Ga2TeSe in P-6m2 (+1.2% uniaxial strain along [11-20]) was studied in PET-OMAD-S+D3(BJ) (machine-learned potential) (remark: without LO-TO splitting), where its maximum zone-center phonon frequency (no LO-TO splitting) equals 295 cm-1. Within HSE06, Pt3RhCu2Al6 in No. 107 ((001) biaxial strain, ε = -2%) is found to have an average DOS within approximately ±0.4 eV of the Fermi level of 0.278 states/eV per atom, a ΔE vs. the undeformed cell of 6.979 meV per atom and an avg. in-plane stress (+ = tension) of -3.758 GPa. BaMgSi3 in No. 119 was studied in PBEsol, where its softest optical mode frequency at q = 0 (negative if unstable) equals 117.8 cm-1. CaAl2Se4 in No. 97 was studied in DD-r²SCANH, where its calculated Eg (direct) equals 4.590 eV. Within MGGAC, CaLaNS in R3m (remark: doubtful) is found to have a hole effective mass (harmonic mean over directions) of 2.815 m_0. Ni3Sn-type Ti3In was studied in r²SCAN+rVV10, where its average DOS within approximately ±0.2 eV of the Fermi level equals 0.862 states/eV per atom. Within PET-OMAD-S (machine-learned potential), Be2AsP7 in P1 is found to have an atomic volume of 17.0 Å^3/atom. Within HSE06, MgCu2SiS4 in Pmn21 is found to have an enthalpy of formation of -0.86 eV atom⁻¹. Within BEEF-vdW, ScCd2 in No. 191 is found to have a bulk modulus of 58 GPa. FrBe2BO3F2 in No. 155 was studied in LDA, where its CBM effective mass equals 0.44 m_0. Within B3LYP, B4PAsSb2 in No. 38 ((010) biaxial strain, ε = -1.5%) (remark: doubtful: the k-points may have missed a band edge, or a crossing of bands) is found to have a calculated VBM–CBM gap of 1.84 eV. Within r2SCAN, Mg2CdZnO4 in No. 121 (+2.4% biaxial strain parallel to (001), zero out-of-plane strain) (remark: without LO-TO splitting) is found to have a maximum zone-center phonon frequency (no LO-TO splitting) of 497 cm-1.